Crystal & Symmetry & System & Theory & Remark & Energy of the overall reaction per atom removed [eV] \\
\hline
SnF4(001) & - & reaction Sn* + 4 F* + 3 SiH4(g) → Sn vacancy + SnH3F(g) + 3 SiH3F(g) at a top Sn atom (originally bonded to 6 F), 1.65 nm² cell & RPBE//r2SCAN+rVV10 & r2SCAN+rVV10 missed its lab check on which materials etch & -0.64 \\
LaCl$_{3}$(10-10) & - & reaction La* + 3 Cl* + SMe2(g) → La vacancy + LaCl3(SMe2)(g) at a top La atom (originally bonded to 8 Cl), 1.96 nm^2 surface supercell & HSE06-D3(BJ)//r2SCAN+rVV10 & not checked against measurements & 3.98 \\
ZrO$_{2}$(-111) (monoclinic, fluorinated surface, 18.0 F/nm²) & - & reaction Zr* + 4 F* + 3 H2O(g) → Zr vacancy + ZrF(OH)3(g) + 3 HF(g) at a top Zr atom (originally bonded to 6 F; already out on the surface, 6.4 Å from its lattice site), with surface reconstruction, 1.33 nm² surface cell & HSE06-D3(BJ)//r2SCAN+rVV10 & r2SCAN+rVV10 missed its lab check on which materials etch; the surface has many rebuilt forms, and lower ones may exist; the surface is metastable, as it has a lower form & 4.05 \\
rutile-structured SnO$_{2}$(110) after surface fluorination to 9.3 F/nm² & - & reaction Sn* + 4 F* + 4 C2H6(g) → Sn vacancy + Sn(C2H5)4(g) + 4 HF(g) at a top Sn atom (originally bonded to 5 O and 1 F), 1.29 nm^2 surface supercell & ωB97M-V//r2SCAN+rVV10 & r2SCAN+rVV10 missed its lab check on which materials etch; sensitive to the slab's thickness & 9.08 \\
Ga$_{2}$O$_{3}$(010) (β phase, bare surface) & - & reaction Ga* + 3 HCl(g) + DME(g) → Ga vacancy holding 3 H + GaCl3(DME)(g) (DME = 1,2-dimethoxyethane) at a top Ga atom (originally bonded to 3 O), 1.37 nm^2 surface supercell & RPBE//r2SCAN+rVV10 & not checked against measurements; the surface is metastable, as it has a lower form & -4.33 \\
CoCl$_{2}$(10-14) & - & reaction Co* + 2 Cl* + N2H4(g) → Co vacancy + CoCl2(N2H4)(g) at a top Co atom (originally bonded to 5 Cl), 1.49 nm^2 surface supercell & HSE06-D3(BJ)//r2SCAN+rVV10 & not checked against measurements & 1.75 \\
HfOF$_{2}$ (amorphous) & - & reaction Hf* + 4 F* + NH3(g) → Hf vacancy + HfF4(NH3)(g) at a top Hf atom (originally bonded to 6 F), 1.39 nm^2 surface supercell & RPBE//r2SCAN+rVV10 & not checked against measurements; one site of one small amorphous model & 0.03 \\
(100) surface of β-ZrF$_{4}$ with one ZrF$_{4}$ unit added & - & reaction Zr* + 4 F* + 4 Si(CH3)3(OCH3)(g) → Zr(OCH3)4(g) + 4 SiF(CH3)3(g) at the added Zr atom (originally bonded to 6 F), 1.54 nm^2 surface supercell & r2SCAN+rVV10 & this method missed its lab check on which materials etch & 1.79 \\
CrF$_{3}$(s) & R-3c & etch reaction CrF3(s) + 2 CH4(g) → CrF(CH3)2(g) + 2 HF(g) & r2SCAN+rVV10 & - & 6.91 \\
bulk CaO & Fm-3m & etch reaction CaO(s) + 2 HCl(g) + 2 NH3(g) → CaCl2(NH3)2(g) + H2O(g) & RPBE//r2SCAN+rVV10 & only r2SCAN+rVV10 has a lab check's verdict & -1.58 \\
InF$_{3}$(01-12) & - & reaction In* + 3 F* + 3 CF3COOH(g) → In vacancy + In(CF3COO)3(g) + 3 HF(g) at a top In atom (originally bonded to 6 F), 1.17 nm^2 surface supercell & ωB97M-V//r2SCAN+rVV10 & r2SCAN+rVV10 missed its lab check on which materials etch & 3.59 \\
BaF$_{2}$(111) & - & reaction Ba* + 2 F* + 2 Si(CH3)3(OCH3)(g) → Ba vacancy + Ba(OCH3)2(g) + 2 SiF(CH3)3(g) at a top Ba atom (originally bonded to 7 F), 1.48 nm^2 surface supercell & ωB97M-V//r2SCAN+rVV10 & r2SCAN+rVV10 missed its lab check on which materials etch & 6.66 \\
Ni(111) (one adatom) & - & reaction Ni* + 4 PF3(g) → Ni(PF3)4(g) at the added Ni atom (originally bonded to 3 Ni), 1.30 nm^2 surface supercell & RPBE//r2SCAN+rVV10 & not checked against measurements & -2.39 \\
CdF$_{2}$(s) & Fm-3m & etch reaction CdF2(s) + C2H6(g) → CdF(C2H5)(g) + HF(g) & rev-vdW-DF2//r2SCAN+rVV10 & only r2SCAN+rVV10 has a lab check's verdict & 2.98 \\
bulk MgF2 & P42/mnm & etch reaction MgF2(s) + 2 NH3(g) → Mg(NH2)2(g) + 2 HF(g) & rev-vdW-DF2//r2SCAN+rVV10 & only r2SCAN+rVV10 has a lab check's verdict & 6.43 \\
NiF$_{2}$(s) & P42/mnm & etch reaction NiF2(s) + 2 C2H6(g) → Ni(C2H5)2(g) + 2 HF(g) & rev-vdW-DF2//r2SCAN+rVV10 & only r2SCAN+rVV10 has a lab check's verdict & 3.70 \\
SrF2(111) & - & reaction Sr* + 2 F* + 2 HI(g) → Sr vacancy + SrI2(g) + 2 HF(g) at a top Sr atom (originally bonded to 7 F), 1.29 nm² cell & RPBE//r2SCAN+rVV10 & r2SCAN+rVV10 missed its lab check on which materials etch & 4.45 \\
bulk MnCl2 & R-3m & etch reaction MnCl2(s) + 2 SMe2(g) → MnCl2(SMe2)2(g) & RPBE//r2SCAN+rVV10 & only r2SCAN+rVV10 has a lab check's verdict & -0.20 \\
bulk CuO & P21/c & etch reaction CuO(s) + 2 HCl(g) + TMEDA(g) → CuCl2(TMEDA)(g) + H2O(g) (TMEDA = tetramethylethylenediamine) & r2SCAN+rVV10 & r2SCAN+rVV10 distorts this crystal's cell & -1.37 \\
bulk W & Im-3m & etch reaction W(s) + CO(g) → W(CO)(g) & RPBE//r2SCAN+rVV10 & not checked against measurements & 6.28 \\
CuCl2(001) & - & reaction Cu* + 2 Cl* + 2 Htfac(g) → Cu vacancy + Cu(tfac)2(g) + 2 HCl(g) (tfac = trifluoroacetylacetonate) at a top Cu atom (originally bonded to 4 Cl), 1.67 nm² cell & RPBE//r2SCAN+rVV10 & r2SCAN+rVV10 missed its lab check on which materials etch; a lower magnetic state may exist; its electronic state is in doubt & 1.41 \\
surface-fluorinated bixbyite In$_{2}$O$_{3}$(111) (F coverage: 3.4 atoms/nm²) & - & reaction In* + 3 F* + 2 Htfac(g) → In vacancy + InF(tfac)2(g) + 2 HF(g) (tfac = trifluoroacetylacetonate) at a top In atom (originally bonded to 3 O and 3 F), 1.78 nm^2 surface supercell & HSE06-D3(BJ)//r2SCAN+rVV10 & r2SCAN+rVV10 missed its lab check on which materials etch & 4.90 \\
GaF$_{3}$(01-12) at its fivefold site & - & reaction Ga* + 3 F* + 2 SiH4(g) → Ga vacancy + GaH2F(g) + 2 SiH3F(g) at a top Ga atom (originally bonded to 5 F), 2.01 nm^2 surface supercell & ωB97M-V//r2SCAN+rVV10 & r2SCAN+rVV10 missed its lab check on which materials etch & 3.19 \\
fluorinated bixbyite Y2O3(111), with 3.1 F per nm² & - & reaction Y* + 3 F* + 3 HI(g) → Y vacancy + YI3(g) + 3 HF(g) at a top Y atom (originally bonded to 3 O and 3 F), 1.94 nm² cell & RPBE//r2SCAN+rVV10 & r2SCAN+rVV10 missed its lab check on which materials etch & 6.58 \\
LaF$_{3}$(0001) & - & reaction La* + 3 F* + 3 Htfac(g) → La vacancy + La(tfac)3(g) + 3 HF(g) (tfac = trifluoroacetylacetonate) at a top La atom (originally bonded to 9 F), 1.33 nm^2 surface supercell & RPBE//r2SCAN+rVV10 & r2SCAN+rVV10 missed its lab check on which materials etch & 2.84 \\
α-AlF3(11-20) & - & reaction Al* + 3 F* + 3 HI(g) → Al vacancy + AlI3(g) + 3 HF(g) at a top Al atom (originally bonded to 5 F), 1.39 nm² cell & ωB97M-V//r2SCAN+rVV10 & r2SCAN+rVV10 missed its lab check on which materials etch & 5.02 \\
Cr$_{2}$O$_{3}$(s) & R-3c & etch reaction 1/2 Cr2O3(s) + 3 CH3COOH(g) → Cr(CH3COO)3(g) + 1.5 H2O(g) & HSE06-D3(BJ)//r2SCAN+rVV10 & only r2SCAN+rVV10 has a lab check's verdict; the last uptake includes an O atom's return to its site & 0.59 \\
fluorinated alpha-Al$_{2}$O$_{3}$(0001), 10.2 F/nm² & - & reaction Al* + 3 F* + Si(CH3)3(OCH3)(g) → Al vacancy + AlF2(OCH3)(g) + SiF(CH3)3(g) at a top Al atom (originally bonded to 3 F and 3 O), with surface reconstruction, 1.37 nm² surface cell & ωB97M-V//r2SCAN+rVV10 & r2SCAN+rVV10 missed its lab check on which materials etch; the surface has many rebuilt forms, and lower ones may exist & 4.60 \\
ScF$_{3}$(100) at its fivefold site & - & reaction Sc* + 3 F* + 3 Htfac(g) → Sc vacancy + Sc(tfac)3(g) + 3 HF(g) (tfac = trifluoroacetylacetonate) at a top Sc atom (originally bonded to 5 F), 1.62 nm^2 surface supercell & rev-vdW-DF2//r2SCAN+rVV10 & r2SCAN+rVV10 missed its lab check on which materials etch; includes a rearrangement of the surface; the vacancy's form may be peculiar to r2SCAN+rVV10 & 3.93 \\
β-ZrF$_{4}$(100) slab & - & reaction Zr* + 4 F* + N2H4(g) → Zr vacancy + ZrF4(N2H4)(g) at a top Zr atom (originally bonded to 6 F), 1.54 nm^2 surface supercell & RPBE//r2SCAN+rVV10 & not checked against measurements & -0.01 \\
PbF$_{2}$(s) & Fm-3m & etch reaction PbF2(s) + H(Me2amd)(g) → PbF(Me2amd)(g) + HF(g) (Me2amd = N,N'-dimethylacetamidinate) & ωB97M-V//r2SCAN+rVV10 & only r2SCAN+rVV10 has a lab check's verdict & 2.62 \\
bulk FeCl2 & C2/m & etch reaction FeCl2(s) + TMEDA(g) → FeCl2(TMEDA)(g) (TMEDA = tetramethylethylenediamine) & HSE06-D3(BJ)//r2SCAN+rVV10 & only r2SCAN+rVV10 has a lab check's verdict & 0.08 \\